| Formula | Case | Method | Remark | Result |
|---|---|---|---|---|
| H adatom on Ni/Si-terminated NiSi(111) with 5.2 CH3 per nm² preadsorbed | surface cell area 1.16 nm² | rev-vdW-DF2 | this method missed its lab check on clean surfaces | formation energy referenced to gas-phase H2 0.05 eV; weakening of adsorption relative to the clean surface (positive if weaker) 0.66 eV |
| Ru(acac) adsorbed on Al/Ru-terminated RuAl(110) | acac: acetylacetonate | r2SCAN+rVV10//rev-vdW-DF2 | the same calculation in rev-vdW-DF2 missed its lab check; the slab's lower magnetic state isn't used | E_form using solid Ru and CH4, H2O and H2 gases as references 5.47 eV |